Calculated properties

1. ZnSn3Te4 in R-3m: r²SCAN lattice constant a 4.393 Å, lattice constant c 42.98 Å, density 6.463 g/cm³, mean distance to the nearest neighbour 3.079 Å
2. MoCaO4 in I41/a, 16 GPa: r²SCAN lattice constant a 5.038 Å, lattice constant c 10.74 Å, density 4.875 g/cm³, mean distance to the nearest neighbour 1.861 Å; vs expt.: MoCaO4 (powellite (scheelite type), I41/a) at ambient pressure: density 4.256 g/cm³ (298 K, X-ray density, X-ray diffraction); MoCaO4 (scheelite, I41/a) at ambient pressure: a = 5.226, c = 11.43 Å (298 K, X-ray diffraction)